bare Ru(0001), reaction CoCp(CO)2 → Co(C5H5)(CO)* + CO* (CoCp(CO)2 = dicarbonyl(cyclopentadienyl)cobalt) at a full inhibitor layer of (dimethylamino)trimethylsilane (bound by SiMe3(NMe2) → SiC5H14N* + ½ H2; 1.9 per nm²), 1.57 nm² cell, gas at 10 Pa by transition-state theory on rev-vdW-DF2//r²SCAN+rVV10 (remark: not checked against measurements; from a constrained structure, not a true saddle; the inhibitors move aside, over an unknown barrier; the top may be a constrained point on the way into the layer; with estimated vibrations) -> log10(k/s⁻¹) from the adsorbed state at 250 °C 2.3
hydroxylated α-Al2O3(0001), with 15.3 bridging OH per nm², surface O atom (bonded to H and 2 Al, and to Br of the adsorbate; donating 2 H bonds to O; 0.1 Å above the adsorbate-free surface's top heavy atom) beside intact adsorbed BrF3, coverage 0.73 per nm² by HSE06 ΔSCF on r²SCAN+rVV10 geometries (remark: its lab check passed, but had no case like this) -> O 1s XPS peak position on a binding-energy scale zeroed at the adsorbate-free surface's vacuum level and calibrated with one measured line 536.02 eV, ΔEB(O 1s) relative to the substrate line 1.87 eV
aqueous half-reaction [MoF3(OH)(H2O)2] + H⁺ + e⁻ ⇌ [MoF3(H2O)3] by r²SCAN-D4/SMD//B3LYP-D4 with 12 explicit outer waters (remark: the method's mean absolute error on like measurements is 0.30 V) -> E⁰ vs. standard hydrogen electrode 0.03 V
amorphous InGaZnO4, O atom (bonded to 2 In, 1 Ga and 1 Zn; 3.08 Å from the defect) at an O vacancy (charge +2; the missing O was bonded to 2 In and 2 Zn; nearest metals Zn at 2.2 Å, In at 2.4 Å, In at 2.4 Å, Ga at 3.0 Å and Zn at 3.5 Å) by HSE06 on r²SCAN geometries (remark: such values missed their lab check; a learned potential made the glass; includes a lasting rearrangement of the glass) -> ¹⁷O NMR quadrupolar coupling parameter C_Q 3.12 MHz
(Gd,Ti):HfO2, tetragonal P42/nmc, 12.5% Gd plus 6.25% Ti cation-site substitution with compensating vacancies on 3.12% of O sites, relaxed lattice parameters and positions (zero stress), one Hf26Gd4Ti2O62 SQS, no configurational averaging by HSE06 (remark: not checked against measurements; the tetragonal cell is distorted, and is tetragonal only on average; nearer to cubic than to tetragonal) -> shortest cell edge in the pseudocubic setting 5.116 angstrom, intermediate-length cell edge in the pseudocubic setting 5.128 angstrom, pseudocubic long-axis length 5.145 angstrom
PO(a) → O(a) + P(a) dissociation step on the Al-terminated RuAl(100) facet by harmonic transition-state theory on rev-vdW-DF2 (remark: this method missed its lab check on barriers) -> lg(k_fwd/s⁻¹) at 200 °C 8.6, lg(k_fwd/s⁻¹) at 300 °C 9.4, lg(k_fwd/s⁻¹) at 400 °C 9.9, log10 of the backward rate constant in site⁻¹ s⁻¹ at 300 °C and unit coverages 1.7
BHOH* fragmentation step giving BH* + OH* on an Mo(110) slab by r²SCAN+rVV10//rev-vdW-DF2 (remark: not checked against measurements) -> ΔrE for separately adsorbed species -0.25 eV
model native oxide of Cu: Cu2O(100), bridging OH coverage 5.6 per nm², reaction HfI4 → HfI3* + I* (with one of the surface's OH pulled off it and onto the Hf in the product's settled form), slab cell with a surface area of 1.43 nm² by r²SCAN+rVV10 (remark: this method missed its lab check on barriers; a lower path may exist; includes a rearrangement of the surface; the saddle covers only part of the step) -> reaction barrier from the adsorbed state 0.42 eV
Σ3 (112)[1-10] symmetric tilt grain boundary in bcc Ta by r²SCAN (remark: this method missed its lab check) -> excess energy of the grain boundary per unit area 0.256 J m⁻², ΔV/A 0.04 angstrom
one Na atom on a suspended 1H-MoS2 monolayer having a single upper-face S vacancy, with 2% biaxial tensile strain by RPBE on r²SCAN+rVV10 geometries (remark: not checked against measurements) -> crossing barrier from the upper face to the lower face, with the landed adatom as initial state 6.38 eV, ΔE‡ for upward passage through the sheet, relative to the landing site on the lower face 6.09 eV
a-InGaO (In:Ga = 1:5), Ga atom (bonded to 6 O at 1.91 to 2.24 Å), quenched sample no. 2, free of defects by LAK on r²SCAN geometries (remark: such values missed their lab check; a learned potential made the glass) -> nuclear quadrupole coupling constant C_Q of ⁷¹Ga -11.7 MHz
4H-SiC [P63mc], Fe on Si's site, 4H polytype, charge +2, spin 1, on the hexagonal site of Si, about C3v symmetry, nucleus: C with 4 Si at 1.88 to 1.90 Å, 4.74 Å from the atom with the most spin, mean of 6 alike by r²SCAN on HSE06 geometries (remark: may be spin-contaminated) -> Voronoi spin population of the atom -0.015 electrons
an isolated pair of neutral Ir and Pt atoms, lowest electronic state found, head-on collision, by centre-of-mass energy by scalar-relativistic Hartree-Fock (remark: not checked against measurements) -> closest-approach distance at 1000 eV 0.779 angstrom, closest-approach distance at 3000 eV 0.589 angstrom
Cl_i in a-Ga-Zn-O (Ga:Zn = 2:1), at a site where it rests at charge -1 as a chloride ion, with Cl bonded to Zn at 2.48 Å, Zn at 2.56 Å, Ga at 2.70 Å, Zn at 2.77 Å, Fermi level at the conduction band minimum, against ½Cl2 by HSE06 (remark: a learned potential made the glass; not checked against measurements; one site in one model) -> E_f (q = -1) -1.93 eV
h-BN-like layered hexagonal ZnO (layers held flat), relaxed lattice, no epitaxial constraint by LDA -> unit-cell dimension a 3.371 angstrom, c-axis length 4.422 angstrom
Σ35 (513)[11-2] symmetric tilt grain boundary in rock-salt MgO by r²SCAN -> shortest distance between two magnesium atoms 2.66 angstrom, minimum Mg–O interatomic distance 1.86 angstrom, shortest distance between two oxygen atoms 2.82 angstrom
gas-phase reaction Be(NEt2)2 → Be(NEt2) + NEt2 by a collision-limit estimate on ωB97M-V//PBE0-D3(BJ) (remark: not checked against measurements) -> log10 of the upper limit to the high-pressure-limit rate constant (s⁻¹) at 200 °C -29.5, log10 of the upper limit to the high-pressure-limit rate constant (s⁻¹) at 300 °C -20.9, log10 of the upper limit to the high-pressure-limit rate constant (s⁻¹) at 400 °C -14.9
interstitially incorporated Ru in amorphous Si4O5N2, +1 charge state, average over supercells by DD-PBE0 on r²SCAN geometries (remark: not checked against measurements; a learned potential made the glass) -> Em for migration 10 Å away from the lowest-energy site 1.74 eV
Al3Sc [Pm-3m], substitutional Co on the Sc site (Co_{Sc}) by r²SCAN -> partial charge on cobalt from Bader analysis -2.54 e, local magnetic moment on Co 0.0 μ_B, relaxation volume -6.6 Å³, d_min(Co-Al) 2.39 angstrom
the gas-phase dissociative electron attachment e⁻ + MgCl(NEt2) → MgCl + NEt2⁻ by ωB97M-V//ωB97X-D3(BJ) (remark: not checked against measurements) -> thermochemical reaction threshold ΔE(0 K) 2.39 eV
polar orthorhombic (Pca21) HfO2, (101) film, biaxial in-plane strain of 0% by HSE06 on r²SCAN+rVV10 geometries (remark: not checked against measurements) -> calculated band-gap energy 6.14 eV
Ni/Si-terminated NiSi(010) with one Ni atom 1.6 Å below the surface replaced by O, lattice parameters b < a < c, O moves off the lattice site on relaxation by RPBE on rescaled rev-vdW-DF2 geometries (remark: the same calculation in rev-vdW-DF2 missed its lab check on pure metals) -> formation energy of substitutional O from gaseous H2O, yielding H2 gas and ferromagnetic bulk Ni 0.57 eV, solute segregation energy (zero at the corresponding site 5.0 Å deep, negative where this site is more stable) -2.11 eV
the gas-phase dissociative electron attachment e⁻ + SO2Cl → SO2⁻ + Cl by r²SCAN-D4//ωB97X-D3(BJ) (remark: not checked against measurements) -> thermochemical reaction threshold ΔE(0 K) -0.41 eV
Si-O acid hydrolysis of SiF3-OH by H3O⁺(aq), explicit solvation by 3 further H2O, 1 mol dm⁻³ etchant, by an associative mechanism by DLPNO-CCSD(T)/CBS//B3LYP-D4 plus ωB97M-V/SMD solvation (remark: this method missed its lab check; probably too high, as the hydronium must stay beside the bond) -> G_rel of the product complex (25 °C, reference: infinitely separated reactants) 34.1 kJ mol⁻¹